1. InFeF$_{6}$ (#2), -1% [11$\bar{2}$0] uniaxial strain: r²SCAN net magnetic moment μ 0.00 μB/atom
2. KCsLi2S2 (P4mm): PET-MAD-S 1.6 (machine-learned potential) ΔE$_{f}$ -1.42 eV/atom
3. YTiNbIr$_{2}$ (#119): PBEsol+SOC electronic density of states near the Fermi level (within about 0.2 eV) 0.689 states/eV per atom
4. CsPbCO3F (P-6m2): PBEsol0 lowest zone-center optical phonon frequency (negative if imaginary) -83.13 cm⁻¹
5. Mo$_{2}$IrRu$_{5}$Al$_{4}$ (#139): PET-OMAD-S (machine-learned potential) mean atomic volume 13.6 A^3/atom
6. Co$_{7}$Ag (#225): EAM (force field) v$_{L}$ (polycrystal) 5.076 km s⁻¹, isotropic aggregate V$_{S}$ 2.443 km s⁻¹, Debye temperature Θ$_{D}$ from the average sound velocity 356.5 K
7. AgCu2Pt (I-4m2): EAM (force field) bulk elastic modulus 138 GPa
8. tungsten mononitride (WN) (#194): r²SCAN calculated bandgap energy 0.00 eV